DFT-LDA predicts that CuSrSi in P4/nmm, #129 has a calculated band gap of 0.00 eV.
SevenNet-l3i5 (machine-learned potential) predicts that Heusler SnPd2Hf in Fm-3m, #225 (-1.6% isotropic strain within the (001) plane) has an energy relative to the unstrained cell of -0.630 meV/atom and a mean in-plane stress, positive in tension of 0.312 GPa.